Calculated properties

In6AlAs6Sb [R3m], P substituting for As (site 6 of 6), 16.7% P
functional: r²SCAN0
theoretical largest energy gap near the Fermi level: 1.047 eV
theoretical occupied-unoccupied gap: 1.047 eV

beta-CuCNS [P6$_{3}$mc], calcium incorporated on the copper sublattice, substitution level 1/8
functional: PBEsol
substitutional energy: -0.69 eV

(101)-oriented Co$_{2}$Fe$_{6}$N surface [I4/mmm], 12.3 Å thick film
functional: HSE06
theoretical bandgap energy: 0.00 eV

Fe$_{6}$Mn$_{3}$Si$_{2}$Ge [Immm]
functional: PBEsol
avg. distance from Ge to its 8 NNs: 2.435 angstrom

In$_{3}$AsS$_{2}$ [Immm]
functional: PBEsol
frequency of the lowest Γ-point optical mode (negative values denote imaginary frequencies): 58.10 1/cm

(100)-oriented ZnRh$_{2}$Ta surface [I4/mmm], 8.1 Å thick film
functional: WC
remark: doubtful: it includes the strain energy of another functional's geometry
surface formation energy: 2.79 J/m^2

(110)-oriented HgCaSrAs$_{2}$ surface [Cmc2$_{1}$], 12.7 Å thick film
functional: HSE06
surface formation energy: 0.85 J/m^2

Sr$_{2}$CN$_{2}$ClBr [Cm], sulfur incorporated on the chlorine sublattice, substitution level 1/6
functional: HSE06
theoretical largest energy gap near the Fermi level: 3.329 eV
theoretical occupied-unoccupied gap: 1.737 eV
net spin magnetic moment per cell: 1 μB

Rh$_{6}$HfSi$_{4}$ [P$\bar{6}$m2]
functional: vdW-DF3-opt2
mean density of states in a window of roughly ±0.4 eV centred on E$_{F}$: 0.407 states/eV per atom

ordered Hf$_{0.5}$Ti$_{0.5}$TaO$_{4}$ [Cm], neutral tantalum vacancy (site 1 of 2), vs. pure elements, 36 atoms/cell
functional: HSE06
remark: doubtful: it includes the strain energy of another functional's geometry
E$_{f}$: 1.28 eV

(110)-oriented NiPd$_{2}$Pt$_{3}$Co$_{4}$ surface [P4/mmm], 5.6 Å thick film
functional: HSE06
remark: doubtful: the cells may be in different spin or electronic states, so their differences needn't come from the stated change
mean density of states in a window of roughly ±0.2 eV centred on E$_{F}$: 0.342 states/eV per atom
spin polarisation in the vicinity of the Fermi level: -27.06 %
largest local spin magnetic moment μ$_{spin}$: 2.554 μB

Y$_{3}$C [R$\bar{3}$m]
functional: PBEsol
V/N: 24.6 Å3/atom

VCrFeSi [F-43m], neutral V-on-Fe antisite, 32-atom cell
functional: PBEsol
remark: doubtful
net spin magnetic moment per cell: 2.753 μB

Ni$_{8}$LaCa$_{3}$ [R3m]
functional: r²SCAN
a-axis length: 5.063 angstrom
unit cell dimension c: 24.82 angstrom

Rh$_{6}$SrSbAs$_{3}$ [P$\bar{6}$m2], neutral rhodium vacancy (4-fold site), 33-atom host supercell
functional: r²SCAN
mean density of states in a window of roughly ±0.4 eV centred on E$_{F}$: 0.485 states/eV per atom

HgZn$_{2}$S$_{3}$ [P1]
functional: rVV10
Hill shear modulus: 22.53 GPa
Hill Young's modulus E$_{H}$: 58.57 GPa
highest zone-center phonon frequency of the computed cell: 333.7 1/cm
isotropic Poisson ratio (VRH): 0.300
speed of sound (longitudinal, polycrystalline): 3.701 km s⁻¹
shear sound speed (polycrystalline): 1.978 km s⁻¹